{"compound": "Ru2PtAl3", "space_group": "P2/m", "method": "DFT-r2SCAN", "average volume per atom [Å³ per atom]": 13.5}
{"compound": "β-MoGe2", "space_group": "I4/mmm", "method": "r²SCAN+D3(BJ)-ATM", "theoretical bandgap energy [eV]": 0.00, "lab value": "MoGe2 (phase not stated): band gap 0 eV (metallic, no gap)"}